{"compound": "thermal atomic layer deposition of Ru on Ru(0001) from Ru3(CO)12 and HCHO, with Ru3(CO)12 dosed first", "system": "doses: 10 Pa for 2 s then 100 Pa for 10 s, with 5 s purges", "method": "a mean-field microkinetic model on rev-vdW-DF2 (worse than guessing on published processes)", "remark": "this model missed its lab check; the model has no sink for the precursor's carbon, so any that stays limits growth; unlimited, CVD-like growth from an endless supply of gas, with solid C favoured", "net Ru growth per cycle (200 °C) [atoms/nm²]": 960}